Simulation summary

* Co3Cu5 (Im-3m): MACE-MPA-0 (machine-learned potential) volume 12 Å³/atom
* Sr3ZrTi2O9 (P4/mmm), -1.5% biaxial strain in the (001) plane: PET-OMAD-S (machine-learned potential) energy relative to the unstrained cell 6.935 meV/atom, mean in-plane stress, positive in tension -6.061 GPa
* BiLiO3 (R-3): HSE06@PBE calculated band gap 2.5 eV; vs observed: BiLiO3 (Pccn): optical gap = 1.63 eV (diffuse reflectance)
* AsZr (P63/mmc), wurtzite starting geometry: DFT-PBEsol energy of formation -0.9 eV/atom
* N3TiVW (Imm2): DFT-PBEsol energy of formation -1.1 eV/atom
* Ga3Al2P5 (Cm), -2% uniaxial strain along [100]: GFN1-xTB (tight binding) volume 22 Å³/atom
* ScGa3C (Pm-3m): PET-OMat-S (machine-learned potential) energy of formation 0.5 eV/atom
* C4VZr3 (Pm-3m): DFT (LDA) volume 12 Å³/atom
* Ga3Al3As5P (P3m1): PET-OMat-S (machine-learned potential) shear modulus (Hill average) 40.32 GPa, Young's modulus (Hill average) 100.1 GPa, elastic constant C11 122.8 GPa, elastic constant C12 42.75 GPa, elastic constant C13 27.11 GPa, elastic constant C33 142.2 GPa
* Al10Ba10InPb (Pmm2): r²SCAN+SOC calculated band gap 0.0 eV
* MoSeTe (P-6m2), -2.4% (0001) biaxial strain: DFT-PBEsol calculated smallest direct gap 0.864 eV
* BaO6SrZr2 (Amm2), ε_[010] = +1.5%, uniaxial: rigid-ion Morse (force field) (remark: doubtful) volume 15 Å³/atom
* AlGa6InN8 (P-42m), -1% (001) biaxial strain: GFN1-xTB (tight binding) energy relative to the unstrained cell 1.146 meV/atom, mean in-plane stress, positive in tension -1.411 GPa
* Pb3SSe2 (P-3m1): LDA (VWN) density of states within about 0.2 eV of the Fermi level 0.324 states/eV per atom
* BiLi2S4Sc (C2/m): DFT-PBEsol (remark: doubtful) mean electron mass 0.93 m_e
* MgO5Zn4 (I-4m2), -4.5% (100) biaxial strain: DFT-PBE hole mass (harmonic mean over directions) 0.667 m_e, energy relative to the unstrained cell 32.04 meV/atom, mean in-plane stress, positive in tension -8.840 GPa
* N2TaV (Pmm2), -3% strain along [100], no Poisson relaxation: DFT-PBEsol density of states within about 0.2 eV of the Fermi level 0.117 states/eV per atom
* AgAl3 (Cmmm): DFT-r2SCAN density of states within about 0.2 eV of the Fermi level 0.335 states/eV per atom
* MoCo2B4 (Immm): DFT-PBE density of states within about 0.2 eV of the Fermi level 0.276 states/eV per atom
* Hf3N6NbTi2 (Amm2), [001], [010] shear strain component = +2.25%: DFT-PBE density of states within about 0.4 eV of the Fermi level 0.353 states/eV per atom, energy relative to the unstrained cell 3.077 meV/atom, shear stress 4.024 GPa
* TaNbP2 (Imm2), -1% uniaxial strain along [100]: DFT-PBEsol (remark: doubtful: the k-mesh, or the interpolation on it, may be too coarse) lowest optical phonon at the zone centre (negative if imaginary) 162.4 cm⁻¹
* AgAu2Sn (Pmm2), +3.6% uniaxial strain along [010]: DFT-PBEsol volume 18 Å³/atom
* CO2Ti2 (I-4m2), ε_[100] = +2%, uniaxial: DFT-PBEsol volume 13 Å³/atom
* Cd2SSe (P4/mmm): PET-OMAD-S (machine-learned potential) elastic constant C44 26.75 GPa
* Cu3Sn (P63/mmc), ε_[1-100] = -1.5%, uniaxial: DFT-PBEsol (remark: doubtful: the k-mesh, or the interpolation on it, may be too coarse; without LO-TO splitting) top optical phonon 228 cm-1
* Al2As5In4Sb (Cm): SCAN mean electron mass 0.04 m_e
* Ge3N8Si3 (P-6), -2% (0001) biaxial strain: DFT-PBE hole mass (harmonic mean over directions) 1.268 m_e, energy relative to the unstrained cell 13.03 meV/atom, mean in-plane stress, positive in tension -9.093 GPa
* FeNiRuSi6 (Imm2): MACE-MPA-0 (machine-learned potential) (remark: without LO-TO splitting) top optical phonon 359 cm-1
* MnVSb2 (P-3m1): DFT-PBEsol density 7.536 g/cm³, mean distance to the nearest neighbour 2.673 Å, lattice constant a 3.916 Å, lattice constant c 5.796 Å, mean distance from the Sb site to its 6 nearest neighbours 2.686 Å
* TiNb2TaC4 (P2/m): PET-OMat-S (machine-learned potential) volume 11 Å³/atom
* In8S3Se4Te (P3m1), ε_[1-100] = -2%, uniaxial: r²SCAN+D3(BJ) lattice constant a 3.951 Å, lattice constant c 33.74 Å, density 5.240 g/cm³, mean distance to the nearest neighbour 2.613 Å, shortest distance from Se to its first shell of neighbours 2.628 Å, longest distance from Se to its first shell of neighbours 2.639 Å
* Ge7Si5 (Cm), -1.2% (001) biaxial strain: DFT-PBEsol lattice constant a 12.92 Å, lattice constant b 3.904 Å, lattice constant c 11.21 Å, density 4.209 g/cm³, mean distance to the nearest neighbour 2.373 Å, shortest distance from Ge to its first shell of neighbours 2.384 Å